Simulation summary

reaction RhCp(CO)2* + H* → Rh(CO)2* + CpH* on Rh(100) | rev-vdW-DF2 (remark: the saddle is only one stage's, and another may be higher; DFT didn't follow the whole path) | Rh-C distance in the transition state (breaking bond) 2.18 Å | C-H distance in the transition state (forming bond) 1.62 Å | magnitude of the transition state's imaginary frequency (rigid slab) 860 cm-1 | net Bader charge on the adsorbate in the transition state -0.57 e | zero-point correction to the forward barrier -0.01 eV